formula, symmetry, case, theory, remark, result
Ba2SrInO, P4/mmm, -, GGA-PBEsol, -, DOS within ~0.4 eV of EF 0.636 states/eV per atom
Hf3ZrTiN5, R3m, "Se substituting for N (site 2 of 5), 1 in 20", r2SCAN meta-GGA, doubtful, substitution energy E_sub 5.18 eV
Cu2CoRhAl7, C2, -, r2SCAN meta-GGA, -, density 5.273 g/cm3; average nearest-neighbour interatomic distance 2.426 Å; lattice parameter a 6.069 Å; unit-cell parameter b 7.591 Å; lattice parameter c 6.683 Å; angle between the a and c axes of the conventional cell 102.2 °
Ba2PtNi(11-20) surface, R3m, 8.6 Å thick, MACE-MPA-0 (machine-learned potential), -, surface energy γ 0.44 J/m^2
ZrPtIn(110) surface, F-43m, 6.7 Å thick, r2SCAN meta-GGA, -, surface energy γ 1.57 J/m^2
Cd5Hg3Se4Te4, Pm, "substitutional As impurity at the Te site (As_Te) (site 1 of 4), 1 out of 8", PET-OMat-S (machine-learned potential), -, substitution energy E_sub 1.27 eV
LaPt6Ge3Si, P-6m2, "neutral vacancy on the Ge sublattice (V_Ge), 33-site supercell", r2SCAN meta-GGA, -, DOS within ~0.4 eV of EF 0.390 states/eV per atom
Ti2GaN MAX phase(10-10) surface, -, 5.2 Å thick, HSE06 hybrid DFT, -, E_vac − EF 4.38 eV